DFT results

Task: estimate the r²SCAN result for a Zn atom (bonded to 4 O; 3.45 Å from the defect) at interstitial H (charge -1; as H on metal; nearest metals In at 1.8 Å, In at 2.0 Å, In at 3.3 Å, Zn at 3.4 Å and Ga at 3.4 Å) in reduced-density amorphous InGaZnO4 (ρ = 5.53 g cm⁻³) (remark: not checked against measurements; a learned potential made the glass; usually not the lowest form at this charge; without the cell's charged background, about 0.2 eV higher per unit of positive charge; with the core hole its sign may differ).
Answer: initial-state chemical shift of the Zn 1s binding energy from its mean in the defect-free film -0.35 eV and change in the atom's initial-state Zn 1s binding energy on introducing the defect -0.11 eV